Crystal; Case; Method; Remark; Energy of mixing from InS and InTe as such sheets [meV/atom]
ordered InTe0.25S0.75; nanosheet; DFT (PBEsol); -; 6.912
ordered InTe0.5S0.5; nanosheet; DFT (r2SCAN); doubtful: it includes the strain energy of another functional's geometry; 4.942
ordered InTe0.75S0.25; nanosheet; DFT-LDA; doubtful: it includes the strain energy of another functional's geometry; 7.181